Within RPBE on r2SCAN geometries, S substituting for Nb at the unstable stacking fault for 1/2[1-11] slip on (110) in niobium in Im-3m (remark: not checked against measurements; a lower structure may be missing) is found to have an E_seg at the site nearest the fault plane, negative for binding of -0.605 eV.
Within RPBE on r2SCAN geometries, interstitial F at the intrinsic stacking fault on (111) in Cu in Fm-3m (remark: not checked against measurements) is found to have a defect–fault interaction energy at the energetically preferred fault site, negative if attractive of -0.202 eV.
Within RPBE on rescaled rev-vdW-DF2 geometries, Sn substituting for one Si atom in the top layer of the Co/Si-terminated CoSi(100) surface (remark: the same calculation in rev-vdW-DF2 missed its lab check on pure metals) is found to have an energy of the impurity at this site relative to the same kind of site 4.4 Å deep (negative means more stable here) of -2.17 eV.
Within RPBE on r2SCAN geometries, Al on W's site at the coherent twin boundary on (112) in W in Im-3m (remark: not checked against measurements) is found to have an E_seg at the site nearest the fault plane, negative for binding of 0.088 eV and a ΔE_seg (most favorable site near the fault, negative = segregation favored) of -0.142 eV.
Antimony replacing tellurium at the intrinsic stacking fault on the (111) plane in cadmium telluride in F-43m (in the q = -1 charge state) was studied in PBEsol on r2SCAN geometries (remark: not checked against measurements), where its dopant segregation energy at the site closest to the fault plane, taken from the side of the polar fault with the lower dopant energy, negative values meaning segregation is favored equals 0.023 eV and its minimum segregation energy over sites near the planar fault, for the side of the polar fault on which the defect has the lower energy, negative if bound to the fault equals 0.006 eV.
Titanium on a ruthenium site at a coherent twin boundary (CTB) on (10-12) in ruthenium in P6_3/mmc was studied in DFT-r2SCAN (remark: not checked against measurements), where its E_seg at the tighter in-plane site of the fault, negative for binding equals -0.200 eV and its ΔE_seg (most favorable site near the fault, negative = segregation favored) equals -0.394 eV.
a single tin solute atom on a substitutional site 1.2 Å below the (110) surface of rhodium was studied in BEEF-vdW on rescaled rev-vdW-DF2 geometries (remark: the same calculation in rev-vdW-DF2 missed its lab check on pure metals; reference state: run without spin, though it may be magnetic), where its energy of the impurity at this site relative to the same kind of site 5.2 Å deep (negative means more stable here) equals -0.57 eV.
Boron on a silicon site at an antiphase domain boundary lying on (110) in silicon carbide in F-43m (with an in-plane translation away from the ideal structure, q = -1) was studied in HSE06 on r2SCAN geometries (remark: not checked against measurements; the reference site may not be converged), where its E_seg at the site nearest the fault plane, negative for binding equals -0.649 eV.
Within r2SCAN (VASP), scandium on a silicon site at a coherent twin boundary (CTB) on (111) in silicon in Fd-3m (in the q = -1 charge state) (remark: not checked against measurements; a lower structure may be missing) is found to have an E_seg at the site nearest the fault plane, negative for binding of -0.037 eV and a ΔE_seg (most favorable site near the fault, negative = segregation favored) of -0.137 eV.
Within DFT-r2SCAN, Se substituting for N at the I2 intrinsic stacking fault on (0001) in gallium nitride in P6_3mc (in the q = +1 charge state) (remark: not checked against measurements) is found to have a dopant segregation energy at the site closest to the fault plane, taken from the side of the polar fault with the lower dopant energy, negative values meaning segregation is favored of -0.004 eV and a minimum segregation energy over sites near the planar fault, for the side of the polar fault on which the defect has the lower energy, negative if bound to the fault of -0.028 eV.
Within RPBE on r2SCAN geometries, Ni_Al at the (111) SISF in scandium trialuminide in Pm-3m (rigid-body shift (1/3)[-1-12]) (remark: not checked against measurements; the reference site may not be converged) is found to have an E_seg at the site nearest the fault plane, negative for binding of -0.196 eV.
Ga substituting for Mo at the unstable stacking fault for 1/2[11-1] slip on (112) in molybdenum in Im-3m was studied in PBEsol on r2SCAN geometries (remark: not checked against measurements), where its E_seg at the site nearest the fault plane, negative for binding equals -0.632 eV.
Within PBEsol on r2SCAN geometries, He interstitial at the (111) intrinsic stacking fault in zinc telluride in F-43m (in the q = 0 charge state) (remark: not checked against measurements) is found to have a defect–fault interaction energy at the energetically preferred fault site, negative if attractive of -0.099 eV.
Aluminum replacing gallium at the intrinsic stacking fault on the (111) plane in gallium arsenide in F-43m (in the q = 0 charge state) was studied in r2SCAN (VASP) (remark: not checked against measurements), where its E_seg at the site nearest the fault plane, negative for binding equals -0.011 eV and its change in the fault energy per 1% of sites (of the Ga sites, estimated for a dilute random solution) equals -0.3 mJ/m².
Sulfur on a phosphorus site at an antiphase domain boundary lying on (110) in indium phosphide in F-43m (with an in-plane translation away from the ideal structure, q = +1) was studied in DFT-r2SCAN (remark: not checked against measurements), where its E_seg at the site nearest the fault plane, negative for binding equals 0.614 eV and its ΔE_seg (most favorable site near the fault, negative = segregation favored) equals -0.060 eV.
Cadmium on a tantalum site at a coherent twin boundary (CTB) on (112) in tantalum in Im-3m (after a lateral shift from the ideal structure) was studied in RPBE on r2SCAN geometries (remark: not checked against measurements), where its E_seg at the site nearest the fault plane, negative for binding equals -0.026 eV.
Ag substituting for Ir at the unstable stacking fault for 1/6[11-2] slip on (111) in iridium in Fm-3m was studied in PBEsol on r2SCAN geometries (remark: not checked against measurements), where its E_seg at the site nearest the fault plane, negative for binding equals -0.307 eV.
Within PBEsol on r2SCAN geometries, Si substituting for In at the I2 intrinsic stacking fault on (0001) in indium nitride in P6_3mc (in the q = +1 charge state) (remark: not checked against measurements) is found to have a dopant segregation energy at the site closest to the fault plane, taken from the side of the polar fault with the lower dopant energy, negative values meaning segregation is favored of 0.117 eV and a minimum segregation energy over sites near the planar fault, for the side of the polar fault on which the defect has the lower energy, negative if bound to the fault of 0.005 eV.
Within HSE06 on r2SCAN geometries, Li_i at the I1 fault lying in the (0001) plane in aluminum nitride in P6_3mc (in the q = +1 charge state) (remark: not checked against measurements) is found to have a minimum segregation energy over sites in the planar fault, for the side of the polar fault on which the defect has the lower energy, negative if bound to the fault of -0.242 eV.
Gold replacing platinum at the intrinsic stacking fault on the (111) plane in platinum in Fm-3m was studied in PBEsol on r2SCAN geometries (remark: not checked against measurements), where its E_seg at the site nearest the fault plane, negative for binding equals -0.065 eV.
O in place of one N atom 2.1 Å below the TiN(100) surface was studied in rev-vdW-DF2 (remark: this method missed its lab check on pure metals; run without spin, though it may be magnetic; reference state: run without spin, though it may be magnetic), where its energy of the impurity at this site relative to the same kind of site 4.3 Å deep (negative means more stable here) equals 0.38 eV.
Within RPBE on r2SCAN geometries, tantalum replacing silver at the intrinsic stacking fault on the (111) plane in silver in Fm-3m (remark: not checked against measurements) is found to have an E_seg at the site nearest the fault plane, negative for binding of 0.051 eV and a ΔE_seg (most favorable site near the fault, negative = segregation favored) of 0.006 eV.
Palladium on a nickel site at an antiphase domain boundary lying on (112) in nickel monoaluminide in Pm-3m (rigid-body shift (1/2)[11-1]) was studied in PBEsol on r2SCAN geometries (remark: not checked against measurements), where its E_seg at the site nearest the fault plane, negative for binding equals -0.297 eV.
Within RPBE on rescaled rev-vdW-DF2 geometries, the Cu_Si defect 3.1 Å beneath the Ni-terminated (100) surface of δ-Ni2Si (axis convention b < a < c) (remark: the same calculation in rev-vdW-DF2 missed its lab check on pure metals) is found to have an energy of the impurity at this site relative to the same kind of site 3.5 Å deep (negative means more stable here) of 0.16 eV.
Palladium on a ruthenium site at an antiphase domain boundary lying on (112) in ruthenium aluminide in Pm-3m (1/2[11-1] shift, after a sideways translation away from the ideal geometry) was studied in PBEsol on r2SCAN geometries (remark: not checked against measurements), where its E_seg at the site nearest the fault plane, negative for binding equals 0.775 eV and its ΔE_seg (most favorable site near the fault, negative = segregation favored) equals 0.315 eV.
Within PBEsol on rescaled r2SCAN geometries (VASP), Hf_Ge at the (0001) I3 (T2) stacking fault in germanium in P6_3/mmc (in the q = 0 charge state) (remark: not checked against measurements) is found to have an E_seg at the site nearest the fault plane, negative for binding of 0.107 eV and a ΔE_seg (most favorable site near the fault, negative = segregation favored) of 0.088 eV.
Li substituting for Zn at the I1 intrinsic stacking fault on (0001) in zinc oxide in P6_3mc (in the q = -1 charge state) was studied in DFT-r2SCAN (remark: not checked against measurements), where its dopant segregation energy at the site closest to the fault plane, taken from the side of the polar fault with the lower dopant energy, negative values meaning segregation is favored equals 0.067 eV and its minimum segregation energy over sites near the planar fault, for the side of the polar fault on which the defect has the lower energy, negative if bound to the fault equals 0.000 eV.
In replacing one Rh atom at a depth of 0.8 Å in Si-terminated RhSi(011) (MnP structure) (shortest axis b, longest axis c, indium relaxes out of the lattice site) was studied in BEEF-vdW on rescaled rev-vdW-DF2 geometries (remark: the same calculation in rev-vdW-DF2 missed its lab check on pure metals; reference state: a whole plane shifted sideways, so it may depend on the slab's size), where its energy of the impurity at this site relative to the same kind of site 3.3 Å deep (negative means more stable here) equals -1.24 eV.